| Formula | Symmetry | Case | Theory | Calculated VBM–CBM gap [eV] | experiment |
|---|---|---|---|---|---|
| PbHfF6 (lead hafnium fluoride) | Cmme, orthorhombic | - | r²SCAN | 5.71 | - |
| MgGeBi2 | P-1, triclinic | - | r2SCAN+rVV10 | 0.00 | - |
| LuPtIn | P-62m | - | r²SCAN | 0.00 | - |
| Hg3As4O12Cl2 | R-3, rhombohedral | - | r2SCAN+rVV10 | 1.34 | - |
| CsLiSi2 | Fd-3m | start: r²SCAN | GW (G₀W₀@r2SCAN) | 1.59 | - |
| Ca2Fe3IrSi4 (calcium iron iridium silicide) | P1, triclinic | - | r²SCAN | 0.00 | - |
| FeGa2Al | P21/c | - | r²SCAN | 0.60 | - |
| TiTaBO6 | P-42_1m, tetragonal | - | HSE06 | 3.45 | - |
| Pt-Hg-Cd compound Pt3HgCd2 | P4/nmm, tetragonal | - | HSE06 | 0.00 | - |
| aluminium orthophosphate | I-43m, cubic | - | DD-r2SCANH | 11.19 | AlPO4 (phase not stated): optical gap = 8.1 eV |
| barium monoferrite | P6_322, hexagonal | - | HSE06 | 4.59 | - |
| chalcopyrite lithium aluminum ditelluride | - | - | HSE06 | 3.12 | - |
| Mg2ZnO3 (magnesium zinc oxide) | Cmc2_1, orthorhombic | - | GW (G₀W₀@HSE06) | 5.78 | - |
| Cs3Ba2Be3F13 (cesium barium beryllium fluoride) | P6_3/m, hexagonal | - | HSE06 | 7.75 | - |
| Li6LaAs3 (lithium lanthanum arsenide) | P1, triclinic | - | r²SCAN | 1.38 | - |
| BiFeO4 (bismuth iron oxide) | I4_1md, tetragonal | - | HSE06 | 0.90 | - |